{"formula": "c-boron nitride", "case": "N vacancy (VN), net charge +2, spin state S = 1/2, defect symmetry ~Td", "xc": "PBEsol on HSE06 geometries", "sum of B atomic spin populations [electrons]": 0.79, "sum of N atomic spin populations [electrons]": 0.21}